B2 Nd3 Ni13 in P6/mmm / PBE (remark: in its own antiferromagnetic order; 4f moments left out) / net magnetic moment μ: 0.00 μ_B/atom; vs measured: B2 Nd3 Ni13 (phase not stated): saturation moment per atom 0.381 μB (4.2 K, at 9 T)
rutile ruthenium dioxide / LAK (remark: in its own antiferromagnetic order) / net magnetic moment μ: 0.00 μ_B/atom